Calculated properties

compound, symmetry, system, method, remark, result, experimental value
MgGeO3, R32, "neutral Ge vacancy, 40-atom cell", r2SCAN, -, total spin moment per cell 4 μ_B; maximum local spin moment 0.528 μ_B, -
trigonal BaSrGa3Al (11-20), P3m1, 4.4 Å film, PBEsol, doubtful, DOS near E_F (about ±0.2 eV) 0.554 states/eV per atom, -
orthorhombic NbTaSi2 (0 1 0), Amm2, 9.8 Å film, PBE, -, surface formation energy 2.1 J m⁻², -
trigonal MoSiC2 (11-20), P3m1, 6.2 Å film, r2SCAN+rVV10, -, DOS near E_F (about ±0.2 eV) 0.284 states/eV per atom, -
WMoTe4, -, "bismuth replacing molybdenum (Bi_{Mo}) in a sheet, 1 in 6", PBE, -, DOS near E_F (about ±0.4 eV) 0.353 states/eV per atom, -
2H-Ge (11-20), -, "8.1 Å film, hydrogen-capped", HSE06, -, CBM depth below vacuum 3.1 eV, -
Ga4PAs2Sb, Pm, -, PBEsol, -, cell length a 7.009 Å; unit-cell parameter b 4.043 Å; cell parameter along the c axis 7.016 Å; crystallographic density D_x 5.151 g/cm^3; mean nearest-neighbour distance 2.434 Å; β (conventional cell) 109.5 degrees, -
B2 KCl, -, -, PBE, -, cell length a 3.835 Å; crystallographic density D_x 2.194 g/cm^3; mean nearest-neighbour distance 3.321 Å; minimum nearest-neighbour distance 3.321 Å, KCl (Fm-3m): density 1.98 g/cm³ (specific gravity)
cubic InN, F-43m, "neutral vacancy on the indium sublattice (V_{In}), 32-atom cell", PBE+D3(BJ), -, total spin moment per cell 3.075 μ_B; maximum local spin moment 0.431 μ_B, -
orthorhombic AlZrNi2In, Cmmm, -, LDA, "doubtful: the average over energy may be far from the value at the Fermi level itself, and can even change the other way", DOS near E_F (about ±0.4 eV) 0.597 states/eV per atom, -
tetragonal LaNiBP (1 0 0), P4/nmm, 8.1 Å film, r2SCAN, -, WF 3.5 eV, -
rhombohedral LiMoC2 (11-20), R-3m, 9.2 Å film, r2SCAN+rVV10, doubtful: it includes the strain energy of another functional's geometry, surface formation energy 1.3 J m⁻², -
MgHgZnTe3, P3m1, "neutral Hg vacancy, 24-atom cell, from the pure elements", MACE-MPA-0+D3(BJ) (machine-learned potential), -, defect formation enthalpy ΔH_f 0.9 eV, -
cubic Y4In3Cu, Im-3m, -, TPSS, -, DOS near E_F (about ±0.4 eV) 0.728 states/eV per atom, -
monoclinic Ga4Al3Sb7, Cm, "neutral vacancy on the aluminum sublattice (V_{Al}) (site 3 of 3), 42-atom cell, from the pure elements", PBE, doubtful: it includes the strain energy of another functional's geometry, defect formation enthalpy ΔH_f 1.9 eV, -
SnGe, F-43m, -, r2SCAN, -, average volume per atom 29 Å^3/atom, -
monoclinic YSc2Al2N5, C2/m, -, PET-MAD-S 1.6+D3(BJ) (machine-learned potential), -, heat of formation -1.8 eV per atom, -
rhombohedral Li2Pd4ZnSn, R-3m, "silver replacing zinc (Ag_{Zn}), 1 in 4", LDA, doubtful: it includes the strain energy of another functional's geometry, substitutional energy 1.2 eV, -
trigonal ScSn2SbSe5, P3m1, -, rVV10, -, heat of formation -0.7 eV per atom, -
Ni2GeSi, Pmn21, -, PBE, -, DOS near E_F (about ±0.2 eV) 0.278 states/eV per atom, -
monoclinic Si2GeO6, C2, -, PBE, -, cell length a 8.803 Å; unit-cell parameter b 4.998 Å; cell parameter along the c axis 5.572 Å, -
orthorhombic Li2Mg, Cmcm, -, r2SCAN, -, DOS near E_F (about ±0.4 eV) 0.454 states/eV per atom, -
monoclinic TiIrSi2 (0 1 0), P2_1/m, 4.0 Å film, PBE, -, WF 5.0 eV, -
monoclinic CdZnCl4, C2/m, "free-standing 2D crystal, 2 layers", PBE+D3(BJ), -, IP 7.9 eV, -